[HSE06] Pt₅Ru₃(110) [P4/mmm], 7.7 Å film (remark: doubtful: it includes the strain energy of another functional's geometry): E_surf = 2.50 J/m2
[HSE06] Ag₂Au₄Pd₅(010) [P1̄], 9.6 Å film (remark: doubtful: it includes the strain energy of another functional's geometry): E_surf = 1.27 J/m2
[HISS] TaTlSe₃(001) [Pnma], 7.4 Å film (remark: doubtful: it includes the strain energy of another functional's geometry): E_surf = 0.09 J/m2
[PBEsol] CoMgO₃(0001) [R3̄], 18.0 Å film: E_surf = 0.90 J/m2
[r2SCAN+SOC] Zn₂AgPd₈(001) [Immm], 11.9 Å film: E_surf = 1.63 J/m2
[HSE06] Mg5Ag4Zn [P4/mmm], (101) surface, 9.8 Å film (remark: doubtful: it includes the strain energy of another functional's geometry): E_surf = 1.04 J/m2
[HSEsol] Pd₅S₂(001) [C2/c], 8.0 Å film (remark: doubtful: it includes the strain energy of another functional's geometry): E_surf = 0.90 J/m2
[PBEsol] Ti3In3Al2 [P-62m], (10-10) surface, 6.4 Å film: E_surf = 1.51 J/m2
[MACE-MPA-0 (machine-learned potential)] WTa₂Ge₆(001) [C222], 20.1 Å film: E_surf = 1.36 J/m2
[PBEsol] Sn₃In(0001) [P6₃/mmc], 5.5 Å film: E_surf = 0.35 J/m2
[HSE06] PtLu₂(001) [Pnma], 12.7 Å film (remark: doubtful: it includes the strain energy of another functional's geometry): E_surf = 1.12 J/m2
[r²SCAN] Ir₃Cr(0001) [P6₃/mmc], 4.3 Å film: E_surf = 2.45 J/m2
[vdW-DF2] NbTi(110) [I4/mmm], 8.2 Å film (remark: doubtful: it includes the strain energy of another functional's geometry): E_surf = 1.64 J/m2
[BEEF-vdW] TiTa2Mo6 [P-31m], (10-10) surface, 13.3 Å film (remark: doubtful: it includes the strain energy of another functional's geometry): E_surf = 2.80 J/m2
[MACE-MPA-0 (machine-learned potential)] Cd₃S₂Te(100) [Imm2], 6.4 Å film: E_surf = 0.27 J/m2
[r²SCAN] Fe₈Si(101) [I4/mmm], 9.3 Å film (remark: doubtful: it includes the strain energy of another functional's geometry): E_surf = 0.69 J/m2
[HSE06] Sn₂BaTe₃(010) [C2/c], 9.9 Å film: E_surf = 0.22 J/m2
[r²SCAN] Sc2N [I41/amd], (001) surface, 7.1 Å film: E_surf = 1.34 J/m2
[HISS] Ta₃O₇F(010) [Cmmm], 16.0 Å film (remark: doubtful: it includes the strain energy of another functional's geometry): E_surf = 1.38 J/m2
[r²SCAN] Al₂GaCuIr₂Ti₃(010) [Amm2], 6.2 Å film: E_surf = 2.51 J/m2
[r²SCAN] SrUO4 [R-3m], (11-20) surface, 5.8 Å film: E_surf = 0.99 J/m2
[PET-OMAD-S (machine-learned potential)] Ca₂BaP₂(101̄1) [P3̄m1], 3.6 Å film: E_surf = 0.49 J/m2
[PBEsol] Cu₂GeTe₃(010) [Imm2], 6.3 Å film: E_surf = 0.39 J/m2
[PBEsol] Ti6Ni2N [C2/m], (100) surface, 5.0 Å film: E_surf = 2.54 J/m2